Calculated properties

Formula  Space group  Case  experiment  Theory  Result
Cu$_3$BrI$_2$  #44  -  -  PET-OMat-S (machine-learned potential)  volume per atom 26.3 A^3/atom
RbCrS$_2$O$_8$  #147  on the lattice of KCrS2O8  -  HSE06  largest single-site spin moment (m$_{max}$) 2.846 μ_B
Nb$_4$B$_2$GeSe  #187  -  -  MACE-MPA-0 (machine-learned potential)  lowest optical-branch frequency at the BZ center (negative for an imaginary mode) 76.95 cm⁻¹
alpha-cristobalite silicon dioxide  -  -  SiO2 (amorphous): electron mass 0.5 m_e (film, tunnelling effective mass, thermally grown thin oxide, Fowler-Nordheim tunnelling)  sX-LDA  electron effective mass 0.54 mₑ